{"compound": "C", "space_group": "Fd-3m", "system": "S on C's site next to S on C's site, charge -1, spin 1/2, about Cs symmetry, nucleus: C with 4 C at 1.54 to 1.56 Å, 3.97 Å from the atom with the most spin", "method": "HSE06", "principal ¹³C hyperfine value (smallest in size) [MHz]": 19.5, "principal ¹³C hyperfine value (middle in size) [MHz]": 19.6, "principal ¹³C hyperfine value (largest in size) [MHz]": 25.1, "core-polarization part of the isotropic ¹³C hyperfine coupling [MHz]": -1.59}
{"compound": "4H-SiC", "system": "rhenium on the silicon site (Re_Si), 4H polytype, charge +2, spin 1/2, on the quasi-cubic site of Si, about C1 symmetry, nucleus: C with 3 Si at 1.92 to 1.94 Å and 1 Re at 1.94 Å, 1.94 Å from the atom with the most spin", "method": "HSE06", "principal ¹³C hyperfine value (smallest in size) [MHz]": -6.57, "principal ¹³C hyperfine value (middle in size) [MHz]": -16.2, "principal ¹³C hyperfine value (largest in size) [MHz]": -19.2, "core-polarization part of the isotropic ¹³C hyperfine coupling [MHz]": -0.29}